Q: What does DFT-PBEsol give for the band of the bend of OH bonded to Si (the 2nd highest in wavenumber of 3 such; one mode per cell) at the reacting site after the step O-H* + SiMe2(NMe2)2 → O-SiMe(NMe2)2* + CH4 on hydroxylated (101) face of α-cristobalite SiO₂ with 4.9 OH nm⁻² present as single silanols (lateral cell size 1.6 nm²) (remark: not checked against measurements; the product may have lower forms; rough, from few k-points)?
A: The in-plane IR intensity per cell (x + y) is 18 km/mol.

Q: What does r²SCAN+rVV10 give for the band of the Si-O stretch of OH bonded to Si (one mode per cell) at the reacting site before the step O-H* + MoO2Cl2 → O-MoO2Cl* + HCl on (2×1)-reconstructed Si(100) surface with each dimer capped by one OH and one H and all OH on the same side of the row (lateral cell size 1.2 nm²) (remark: not checked against measurements; this method's intensities are noisy on Si and Ge, and weak ones by twofold or more)?
A: The IR intensity per cell with the field normal to the surface is 63 km/mol.